When Li₂Zn₃Ge₃O₄N₄ (space group P-4) is calculated with HSE, the theoretical energy band gap is 3.68 eV.
We ran r²SCAN on Ta4CoGe (space group Cmme) and found that its theoretical energy band gap is 0.00 eV.
When ordered Ga₀.₂Al₀.₈N (space group R3m) is calculated with HSE, the theoretical energy band gap is 4.12 eV.
When YSnRuO6 (space group Pna21) is calculated with HSE, the theoretical energy band gap is 2.24 eV.
We ran HSE on LiBe₂BO₄ (space group I-4) and found that its theoretical energy band gap is 8.52 eV.
When Ca₂FePdH₆ (space group P4/mmm) is calculated with HSE, the theoretical energy band gap is 0.00 eV.
We ran DD-r²SCANH on CaAlB₃O₇ (space group Cmme) and found that its theoretical energy band gap is 9.08 eV.
We ran HSE on HgTaO₃ (space group P-4c2) and found that its theoretical energy band gap is 4.48 eV.
We ran DD-r²SCANH with spin-orbit coupling on ordered BeTe₀.₂₅Se₀.₇₅ (space group P-43m) and found that its theoretical energy band gap is 3.14 eV.
When YMnGa (space group P-62m) is calculated with r²SCAN, the theoretical energy band gap is 0.00 eV.
We ran HSE on CsAlTe₂ (space group C2/c) and found that its theoretical energy band gap is 2.87 eV.
We ran r²SCAN on ordered NiAlGe₀.₅Si₀.₅ (space group Pnma) and found that its theoretical energy band gap is 0.00 eV.
We ran HSE on RbK₂InAs₂ (space group Cmce) and found that its theoretical energy band gap is 1.11 eV.
We ran DD-r²SCANH with spin-orbit coupling on SrSiTeO₆ (space group P312) and found that its theoretical energy band gap is 7.32 eV.
When KNbSe2 (space group P63/mmc) is calculated with HSE, the theoretical energy band gap is 1.23 eV.
When ZnGa₂SnN₄ (space group P-42m) is calculated with DD-r²SCANH with spin-orbit coupling, the theoretical energy band gap is 2.09 eV.